Calculated properties

[r2SCAN+rVV10] LaH2I (R-3m, #166): convex hull distance ΔE_hull = 0.0 meV atom⁻¹, cohesion energy = 3.71 eV/atom, theoretical density = 5.37 g/cm^3, formation energy with SOC = -1.113 eV/atom
[HSE06] monoclinic gallia, S–Fe defect pair (S(O)–Fe(Ga)) (remark: Fe_Ga–S_O(+6) may not be converged; the host may rearrange around Fe_Ga–S_O(+6); S_O(+4) may not be converged; the host may rearrange around S_O(+4)): pair binding energy for (Fe(Ga)-S(O))⁶⁺ formed from Fe(Ga)⁺ + S(O)⁴⁺ + h⁺ (energy released on pairing) = 0.47 eV
[PBE0] wurtzite AlN (P63mc), Li on Al's site next to Li on Al's site (remark: Li_Al–Li_Al(-4) may not be converged; Li_Al–Li_Al can rearrange into a lower defect): (3-/4-) CTL above the VBM = 3.95 eV
[r2SCAN+rVV10] ScTa2S6 (C2/m, #12): layer thickness d (between outermost atomic centres) = 2.99 Å, lattice strain on going from bulk to free-standing monolayer = 0.0 %, basal spacing of the crystal = 5.87 Å, shortest interatomic distance between layers = 3.48 Å